DFT results

harmonic transition-state theory on r2SCAN+rVV10//rev-vdW-DF2 gives *HCOOH → *COOH + *H on Mo(321) predosed with fluorine to 10.8 atoms nm⁻² (simulation cell of 1.11 nm² in the surface plane) (remark: the same calculation in rev-vdW-DF2 missed its lab check on clean surfaces' barriers; the layer rearranges into a higher form than its reference, and a lower one may exist) a log10 of the backward rate constant in site⁻¹ s⁻¹ at 300 °C and unit coverages of 6.8.

harmonic transition-state theory on r2SCAN+rVV10//rev-vdW-DF2 gives the reaction SiH2Cl2* → SiHCl2* + H* on Si-terminated CoSi2(111) precovered with 5.4 Co per nm² (1.12 nm² cell) (remark: the same calculation in rev-vdW-DF2 missed its lab check on clean surfaces' barriers; may include the slab's own magnetism) a log10 of the backward rate constant in site⁻¹ s⁻¹ at 300 °C and unit coverages of 10.7 and a log10 of the reactive sticking coefficient at 300 °C of 0.0.

harmonic transition-state theory on rev-vdW-DF2 gives the reaction Rh(CH2CHCHCH2)(Cp)* + H* → Rh(CH2CHCHCH2)* + CpH* on Rh(100) (remark: this method missed its lab check on barriers; the saddle is only one stage's, and another may be higher; DFT didn't follow the whole path) a log10 of the backward rate constant in site⁻¹ s⁻¹ at 300 °C and unit coverages of 5.4.

harmonic transition-state theory on rev-vdW-DF2 gives the elementary step *Al(CH3)2 + *RuCl2(CO)3 → *Al(CH3)2Cl + *RuCl(CO)3 on the Ru(0001) surface (remark: this method missed its lab check on barriers; a ligand is bound by another atom than usual; only an estimate, as no saddle converged) a log10 of the backward rate constant in site⁻¹ s⁻¹ at 300 °C and unit coverages of 8.9.

harmonic transition-state theory on RPBE//rev-vdW-DF2 gives the reaction SiHCl3* → SiHCl2* + Cl* on Co/Si-terminated CoSi(100) precovered with 1.9 (EtCp) per nm² (1.56 nm² cell) (remark: DFT didn't follow the whole path) a log10 of the backward rate constant in site⁻¹ s⁻¹ at 300 °C and unit coverages of -0.4.

harmonic transition-state theory on RPBE//rev-vdW-DF2 gives the reaction Al(CH3CH(CH2)CH3)3I* → Al(CH3CH(CH2)CH3)2I* + CH3CH(CH2)CH3* on Al-terminated D023-ZrAl3(110) (remark: an earlier saddle may be higher; the saddle is mainly another motion than the bond's breaking) a log10 of the backward rate constant in site⁻¹ s⁻¹ at 300 °C and unit coverages of 0.6.

harmonic transition-state theory on rev-vdW-DF2 gives the reaction SiH3CH3* → CH3* + SiH3* on Si-terminated tetragonal MoSi2(112) precovered with 12.1 O per nm² (1.24 nm² cell) (remark: this method missed its lab check on clean surfaces' barriers; the surface itself rearranges; the layer rearranges into a higher form than its reference, and a lower one may exist; the layer has a lower arrangement that the search missed; may include a further rebuilding of the surface; only an estimate, as no saddle converged) a log10 of the backward rate constant in site⁻¹ s⁻¹ at 300 °C and unit coverages of -4.6.

harmonic transition-state theory on optB88-vdW//rev-vdW-DF2 predicts that the reaction Ni(EtCp)* + O* → Ni(cyclo[C(CHCH3)CHCHCHCH])* + OH* on Ni(111) (remark: the same calculation in rev-vdW-DF2 missed its lab check on barriers; an adsorbate's ring lies on the surface, and has nearly left its metal; the barrier may be too low, as DFT didn't follow the whole path) has a log10 of the backward rate constant in site⁻¹ s⁻¹ at 300 °C and unit coverages of 8.5.

harmonic transition-state theory on optB88-vdW//rev-vdW-DF2 gives the reaction SiHCl3* → SiHCl2* + Cl* on Si-terminated PtSi(011) (axes b < a < c) precovered with 15.8 Si per nm² (simulation cell of 1.58 nm² in the surface plane) (remark: the same calculation in rev-vdW-DF2 missed its lab check on clean surfaces' barriers; the surface itself rearranges; the layer rearranges into a lower form than its reference; the layer rearranges into a higher form than its reference, and a lower one may exist; the search may have missed a lower arrangement of the layer; the saddle is mainly another motion than the bond's breaking) a log10 of the backward rate constant in site⁻¹ s⁻¹ at 300 °C and unit coverages of -3.1.

harmonic transition-state theory on rev-vdW-DF2 predicts that HI* dissociation to H* + I* on Si-precovered (7.9 nm⁻²) Si-terminated TaSi2(10-12) (simulation cell of 1.53 nm² in the surface plane) (remark: this method missed its lab check on clean surfaces' barriers; the surface itself rearranges) has a log10 of the backward rate constant in site⁻¹ s⁻¹ at 300 °C and unit coverages of 3.7.

harmonic transition-state theory on RPBE//rev-vdW-DF2 predicts that the reaction Al(CH3CH(CH2)CH3)2(acac)* → Al(CH3CH(CH2)CH3)(acac)* + CH3CH(CH2)CH3* on Al/Ru-terminated RuAl(110) (acac: acetylacetonate) has a log10 of the backward rate constant in site⁻¹ s⁻¹ at 300 °C and unit coverages of 2.0 and a log10 of the reactive sticking coefficient at 300 °C of -19.6.

harmonic transition-state theory on RPBE//rev-vdW-DF2 predicts that the reaction IrO(EtCp)* → Ir(EtCp)* + O* on Ir(100) has a log10 of the backward rate constant in site⁻¹ s⁻¹ at 300 °C and unit coverages of -3.0.

harmonic transition-state theory on RPBE//rev-vdW-DF2 predicts that Ta(NH)I4_ad + H_ad → Ta(NH)I3_ad + HI_ad on TaN(10-11) (ε phase, N-terminated) (remark: a pose with a barely broken bond is lower; a much lower path may exist) has a log10 of the backward rate constant in site⁻¹ s⁻¹ at 300 °C and unit coverages of 3.6.

harmonic transition-state theory on rev-vdW-DF2 gives the reaction SiH3CH3* → CH3* + SiH3* on Si-terminated NbSi2(10-12) precovered with 13.7 Si per nm² (1.53 nm² cell) (remark: this method missed its lab check on clean surfaces' barriers; the surface itself rearranges; the layer rearranges into a higher form than its reference, and a lower one may exist; the layer has a lower arrangement that the search missed) a log10 of the backward rate constant in site⁻¹ s⁻¹ at 300 °C and unit coverages of -9.9.

harmonic transition-state theory on optB88-vdW//rev-vdW-DF2 predicts that the reaction Al(Me-amd)Cl* → AlCl* + Me-amd* on Al-terminated NiAl(100) (Me-amd: N,N'-dimethylacetamidinate) (remark: the same calculation in rev-vdW-DF2 missed its lab check on barriers; a lower minimum than the products' lies just after the saddle) has a log10 of the backward rate constant in site⁻¹ s⁻¹ at 300 °C and unit coverages of 5.8.

harmonic transition-state theory on optB88-vdW//rev-vdW-DF2 gives the reaction SiH3CH3* → SiH2CH3* + H* on Si-terminated tetragonal WSi2(112) precovered with 18.5 W per nm² (1.24 nm² cell) (remark: the same calculation in rev-vdW-DF2 missed its lab check on clean surfaces' barriers; an adsorbed state may be short-lived; the barrier may be far too high, as the path may not begin at the reactant's lowest pose; the layer is metastable; the barrier may be far too high, as the top wasn't joined to the reactant; no saddle, as the path falls straight to the products) a log10 of the backward rate constant in site⁻¹ s⁻¹ at 300 °C and unit coverages of -1.6.